Calculated properties

crystal & space group & theory & calculated density [g/cm^3] & E$_{compound}$ − E$_{competing}$ phases [meV/atom] \\
\hline
Li$_{4}$Fe$_{3}$CrO$_{8}$ & C222, No. 21 & r2SCAN+U & 4.40 & 15 \\